Task: estimate the PBE+D3(BJ) result for trigonal TiPt3S6Se2 (P3m1, trigonal) ((0001) plane strained biaxially by +2.4%).
Answer: ε_zz (z normal to the (0001) plane) -3.084 %

Q: What does MS2 give for tetragonal Fe2Co5Ni (P4/mmm, tetragonal)?
A: The magnetic moment is 1.84 Bohr magnetons per atom.

Q: What does HSE06@PBE give for trigonal MgCdSSe (P3m1, trigonal) ((10-10) plane strained biaxially by -2.4%)?
A: The calculated lowest direct bandgap is 2.187 eV.

Q: What does r2SCAN give for orthorhombic CsCuBr3 (C2221, orthorhombic) ((010) biaxial strain, ε_∥ = -1.5%, ε_⊥ = 0)?
A: The calculated lowest direct bandgap is 0.414 eV.